monoclinic InPb (C2/m) by PBE+D3 -> electronic density of states near the Fermi level (within about 0.2 eV) 0.459 states/eV per atom, mean magnitude of the group velocity on the Fermi surface 10.74 10⁵ m/s
rhombohedral BiMnO3 (R3m) by AM05 -> electronic density of states near the Fermi level (within about 0.2 eV) 0.132 states/eV per atom, electron spin polarization in an energy window around EF 99.86 %, largest single-site spin moment (m_max) 3.606 μB [observed: BiMnO3 (monoclinic perovskite, C2): ordered moment 3.2 μB (for Mn, 20 K, neutron powder diffraction)]
ThCr2Si2-type As2BaCo2 by PBEsol -> electronic density of states near the Fermi level (within about 0.2 eV) 0.782 states/eV per atom, electron spin polarization in an energy window around EF 27.80 %, largest single-site spin moment (m_max) 0.460 μB
tetragonal Ge2Sn (I4/mmm) by LDA -> electronic density of states near the Fermi level (within about 0.2 eV) 0.498 states/eV per atom, mean magnitude of the group velocity on the Fermi surface 12.43 10⁵ m/s, energy per atom referenced to the P3m1 structure 227.8 meV/atom
orthorhombic C2GePb2Sn (Imm2) by PBE -> electronic density of states near the Fermi level (within about 0.2 eV) 0.110 states/eV per atom
tetragonal HfNbO6Pb2 (P4/mmm), uniaxially strained by -3% along [100] by LDA -> electronic density of states near the Fermi level (within about 0.2 eV) 0.339 states/eV per atom, energy difference ΔE with respect to the unstrained lattice 13.98 meV/atom, uniaxial stress σ (positive in tension) -11.68 GPa
monoclinic Ge2Si2V3Zr (Pm) by PBEsol -> electronic density of states near the Fermi level (within about 0.2 eV) 0.849 states/eV per atom
trigonal CoFeMn (P3m1) by r2SCAN -> electronic density of states near the Fermi level (within about 0.2 eV) 1.113 states/eV per atom, mean magnitude of the group velocity on the Fermi surface 2.600 10⁵ m/s, electron spin polarization in an energy window around EF 0.11 %, largest single-site spin moment (m_max) 2.543 μB
hexagonal Ag3Pd3Sn2 (P-6m2) by PBEsol -> electronic density of states near the Fermi level (within about 0.2 eV) 0.432 states/eV per atom
cubic Al2CoNi (Fm-3m) by PBEsol -> electronic density of states near the Fermi level (within about 0.2 eV) 0.559 states/eV per atom, mean magnitude of the group velocity on the Fermi surface 4.214 10⁵ m/s, electron spin polarization in an energy window around EF -20.29 %, largest single-site spin moment (m_max) 0.632 μB
WMoN (R3m), at 1.5 GPa by AM05 -> electronic density of states near the Fermi level (within about 0.2 eV) 0.538 states/eV per atom, mean magnitude of the group velocity on the Fermi surface 4.122 10⁵ m/s
hexagonal NW (P63/mmc), (0001) in-plane biaxial strain of +3%, no out-of-plane cell relaxation by PBEsol -> electronic density of states near the Fermi level (within about 0.2 eV) 0.340 states/eV per atom, energy difference ΔE with respect to the unstrained lattice 48.94 meV/atom, mean in-plane normal stress in the tension-positive convention 24.48 GPa
monoclinic AlCo (C2/m), moments aligned ferromagnetically by PBE -> electronic density of states near the Fermi level (within about 0.2 eV) 0.691 states/eV per atom, electron spin polarization in an energy window around EF -24.84 %, largest single-site spin moment (m_max) 0.555 μB
Ga2AsCl (Pmn21) by rev-vdW-DF2 -> electronic density of states near the Fermi level (within about 0.2 eV) 0.054 states/eV per atom
tetragonal NbO6Sr2Ti (P4/mmm), +0.5% biaxial strain parallel to (001) by PBEsol -> electronic density of states near the Fermi level (within about 0.2 eV) 0.211 states/eV per atom, energy difference ΔE with respect to the unstrained lattice 0.771 meV/atom, mean in-plane normal stress in the tension-positive convention 1.988 GPa
rhombohedral CCrHfSi (R3m), at 6 GPa by r2SCAN -> electronic density of states near the Fermi level (within about 0.2 eV) 0.444 states/eV per atom, mean magnitude of the group velocity on the Fermi surface 2.439 10⁵ m/s
V3Co2NiSi3 (P3m1), +1.6% uniaxial strain along [1-100] by r2SCAN (remark: doubtful: the cells may differ in a second way, such as a distortion that only some of them made, so their differences needn't come from the stated change) -> electronic density of states near the Fermi level (within about 0.2 eV) 0.179 states/eV per atom, electron spin polarization in an energy window around EF 77.62 %, largest single-site spin moment (m_max) 0.785 μB, energy difference ΔE with respect to the unstrained lattice -0.023 meV/atom, uniaxial stress σ (positive in tension) 3.174 GPa
trigonal AuBiInNi3 (P3m1) by PBE -> electronic density of states near the Fermi level (within about 0.2 eV) 0.430 states/eV per atom
B1 NZr by LDA -> electronic density of states near the Fermi level (within about 0.2 eV) 0.317 states/eV per atom, mean magnitude of the group velocity on the Fermi surface 10.61 10⁵ m/s, VRH shear modulus G 172.8 GPa, Young's modulus (Voigt–Reuss–Hill average) 432.1 GPa, c11 628.5 GPa, c12 118.0 GPa [observed: shear modulus 157 GPa (cubic rocksalt), Young's modulus 510 GPa (fcc), C11 471 GPa (rock salt), C12 88 GPa (rock salt)]
LiCdPdSn (F-43m) by LDA -> electronic density of states near the Fermi level (within about 0.2 eV) 0.244 states/eV per atom, mean magnitude of the group velocity on the Fermi surface 10.39 10⁵ m/s
FeB-type NiY by WC -> electronic density of states near the Fermi level (within about 0.2 eV) 0.747 states/eV per atom
tetragonal Al4CoRh2Ru (P4mm), (001) in-plane biaxial strain of -2.25%, no out-of-plane cell relaxation by r2SCAN -> electronic density of states near the Fermi level (within about 0.2 eV) 0.249 states/eV per atom, energy difference ΔE with respect to the unstrained lattice 21.47 meV/atom, mean in-plane normal stress in the tension-positive convention -12.57 GPa
Pb4SiIBr3 (P-43m), on the lattice of Ca4SiIBr3 by rSCAN (remark: doubtful) -> electronic density of states near the Fermi level (within about 0.2 eV) 0.279 states/eV per atom
trigonal MoN2Nb (P-3m1) by r2SCAN -> electronic density of states near the Fermi level (within about 0.2 eV) 0.390 states/eV per atom, mean magnitude of the group velocity on the Fermi surface 6.044 10⁵ m/s
cubic HgSr (Pm-3m) by PBEsol -> electronic density of states near the Fermi level (within about 0.2 eV) 0.621 states/eV per atom, mean magnitude of the group velocity on the Fermi surface 6.390 10⁵ m/s
monoclinic CrMo3N4 (P2/m), +3% biaxial strain parallel to (001) by revPBE (remark: doubtful) -> electronic density of states near the Fermi level (within about 0.2 eV) 0.551 states/eV per atom
tetragonal CuKN2Nb (P-4m2), -0.8% biaxial strain parallel to (100) by revTPSS -> electronic density of states near the Fermi level (within about 0.2 eV) 0.522 states/eV per atom
tetragonal CGeSi2 (P-4m2), uniaxially strained by -2% along [100] by PBEsol -> electronic density of states near the Fermi level (within about 0.2 eV) 0.176 states/eV per atom
tetragonal N2NbTi (P4/mmm), uniaxially strained by -0.8% along [001] by AM05 (remark: doubtful: the k-mesh, or the interpolation on it, may be too coarse) -> electronic density of states near the Fermi level (within about 0.2 eV) 0.455 states/eV per atom, mean magnitude of the group velocity on the Fermi surface 7.799 10⁵ m/s
tetragonal Cl3PY2 (P4/mmm), (100) in-plane biaxial strain of +1.5%, no out-of-plane cell relaxation by PBE (remark: doubtful) -> electronic density of states near the Fermi level (within about 0.2 eV) 0.255 states/eV per atom
tetragonal IrMn (P4/mmm), uniaxially strained by -3% along [110] by LDA -> electronic density of states near the Fermi level (within about 0.2 eV) 1.181 states/eV per atom, mean magnitude of the group velocity on the Fermi surface 4.424 10⁵ m/s, electron spin polarization in an energy window around EF -1.69 %, uniaxial stress σ (positive in tension) -12.56 GPa
CrH2 (Fm-3m) by PBE (remark: not the ground state) -> electronic density of states near the Fermi level (within about 0.2 eV) 0.573 states/eV per atom, mean magnitude of the group velocity on the Fermi surface 3.296 10⁵ m/s, electron spin polarization in an energy window around EF 21.43 %, VRH shear modulus G 100.1 GPa, Young's modulus (Voigt–Reuss–Hill average) 250.7 GPa, largest single-site spin moment (m_max) 0.684 μB